First-principles data

| Formula | System | Functional | Remark | Result |
|---|---|---|---|---|
| V_O + Cl near the interface of a-SiO2 on a-InGaZnO4 | z = 1.2 Å into amorphous InGaZnO4, with z = 0 at interface 2 | HISS | one site in one model; one charge is only metastable; the glass itself may hold the carrier; the same calculation in HSE06 missed its lab check | ε(+1/0) − E_VBM, a-InGaZnO4 3.97 eV; ε(+1/-1) − E_VBM, a-InGaZnO4 3.86 eV; ε(0/-1) − E_VBM, a-InGaZnO4 3.76 eV |
| N on O's site with added F near the interface of amorphous Al2O3 on amorphous InGaZnO4 | 0.2 Å into the amorphous InGaZnO4 from interface 1 | HISS | one site in one model; the glass itself may hold the carrier; includes a wider rearrangement of the stack; the same calculation in HSE06 missed its lab check | ε(+1/-2) − E_VBM, a-InGaZnO4 3.33 eV |
| oxygen vacancy near the a-HfO2/a-InGaZnO4 interface | at a depth of 2.0 Å in amorphous InGaZnO4 from interface 2, with 2 Ga, 1 In and 1 Zn nearest neighbors | HSE06 | one site in one model; one charge is only metastable; the glass itself may hold the carrier; a nearby site is lower; a lower state of another sort isn't counted; not converged with the cell's size; a lower structure may be missing; this method missed its lab check | ε(+2/0) − E_VBM, a-InGaZnO4 3.01 eV; trap depth below the conduction band of amorphous InGaZnO4, +2/0 transition -0.39 eV; ε(+2/0) − E_VBM, a-HfO2 2.47 eV; trap depth below the conduction band of amorphous HfO2, +2/0 transition 3.08 eV |